r²SCAN, of the electrons alone, at long wavelengths gives AgLiTe in P4/nmm a refractive index of 2.940 and a birefringence of 0.038. r²SCAN, of the electrons alone, at long wavelengths gives In$_{3}$Lu$_{3}$SiF$_{22}$ in Fm$\bar{3}$m a refractive index of 1.415 and a birefringence of 0.000. r²SCAN, of the electrons alone predicts that CuNaTe in P4/nmm has a refractive index of 2.737 and a birefringence of 0.285. r²SCAN, of the electrons alone, at long wavelengths predicts that alpha-NaFeO2-type HfSrN$_{2}$ in R$\bar{3}$m has a refractive index of 2.928 and a birefringence of 0.150.